AM05 gives an indium-on-zinc substitution (3-fold site) in WZn₂MgO₆ in R3, rhombohedral (1 of 8 replaced) (remark: doubtful: the moment doesn't fit the electron count, so bands are partly filled on this k-mesh) a computed largest energy gap near the Fermi level of 2.579 eV and a computed gap between the highest occupied and lowest unoccupied levels of 0.000 eV. r²SCAN predicts that V₂Cu₂MgO₈ in C2/m, monoclinic (remark: not the ground state) has a density of electronic states g(E) within roughly 0.4 eV on either side of the Fermi level of 0.052 states/eV per atom, a spin polarisation near the Fermi level of -50.49 % and a largest local spin magnetic moment μ_spin of 0.606 μB. PBEsol predicts that a neutral vanadium-on-magnesium antisite defect in VMg₃O₄ in Pm3̄m, cubic (32 atoms per supercell, pure elements as reference) has a defect formation energy of 2.33 eV. TM predicts that a scandium-on-copper substitution (site 1 of 2) in famatinite-type Cu₃AsSe₄ (1 of 12 replaced) (remark: doubtful: it includes the strain energy of another functional's geometry) has a substitution energy of -2.34 eV.